Calculated properties

Compound	Symmetry	Theory	Lattice constant a [Å]	Lattice constant c [Å]	Density [g/cm³]	Mean distance to the nearest neighbour [Å]	Shortest distance from N to its first shell of neighbours [Å]	Longest distance from N to its first shell of neighbours [Å]	lab value
chromium(III) nitride	P-6m2, no. 187	GGA-PBE	2.681	2.596	6.784	2.020	2.020	2.020	CrN (B1, Fm-3m): density = 6.1 g/cm³ (X-ray density)